First-principles data

r²SCAN gives Cd1 K2 Pb1 (Cmcm) a bulk modulus of 14 GPa.
r²SCAN predicts that YPtIn4 (Cmcm) has an electrons per atom (filled shells, In 5p) of 2.1 and a band centre from the Fermi level (filled shells, In 5p) of -3.57 eV.